Computed values

crystal, system, theory, remark, result
amorphous In-Ga-Zn oxide (In:Ga:Zn = 3:2:1), "24 Ga atoms, defect-free, quenched sample 6", LAK on r²SCAN geometries, such values missed their lab check; a learned potential made the glass, ⁷¹Ga C_Q magnitude averaged over all sites 16.0 MHz; mean absolute ⁷¹Ga quadrupolar coupling constant C_Q over the 18 sites coordinated by 4 O atoms 15.9 MHz; mean absolute ⁷¹Ga quadrupolar coupling constant C_Q over the 5 sites coordinated by 5 O atoms 14.3 MHz
aqueous cleavage of the Si-O bond of Si(OH)3-OPO(OH)2 (a cluster model of phosphosilicate glass) by HO2⁻ (keeping its O-O bond), "3 further explicit waters, etchant at 1 mol/L, associative path", ωB97M-V/SMD//B3LYP-D4, this method missed its lab check, Gibbs free energy barrier at 25 °C (largest rise from the reactants or any preceding minimum) 64.1 kJ mol⁻¹; log10(k_Eyring/s⁻¹) per bond at 25 °C with 1 mol/L etchant 1.6
the gas-phase protolysis ScCl2F + HF → ScClF2 + HCl, -, ωB97X-D3(BJ), -, "reaction entropy ΔS_r (298 K, 1 bar) 3.3 J/(mol K); ΣZPE(products) − ΣZPE(reactants) -4.9 kJ mol⁻¹"
amorphous ternary oxide containing indium and gallium in a mole ratio of 3 to 1, "In atom (bonded to 5 O; to 6 O without the defect; 2.38 Å from the defect) at an O vacancy holding two H (charge +2; as one H on metal and a hydroxyl; the missing O was bonded to 3 In and 1 Ga; nearest metals Ga at 2.0 Å, In at 2.1 Å, In at 2.2 Å, In at 2.4 Å and In at 3.6 Å)", r²SCAN, "not checked against measurements; a learned potential made the glass; without the cell's charged background, about 0.2 eV higher per unit of positive charge; with the core hole its sign may differ", "In 1s BE shift (initial state only) vs. mean In BE of the defect-free film 0.21 eV; ΔE_B(In 1s, initial state) with respect to the same site in the defect-free cell 0.24 eV"